Calculated properties

CdI2-type germanium disulfide / r2SCAN+rVV10 / sliding energy barrier: 1.91 meV/Å^2 / barrier height for layer gliding (at the higher-barrier gap where there are two): 1.91 meV/Å^2